First-principles data

rhombohedral ordered Cs₀.₅Rb₀.₅F (R3̄m), (112̄0) face, 4.2 Å thin film by HSE06@PBE → CBM depth below vacuum 0.8 eV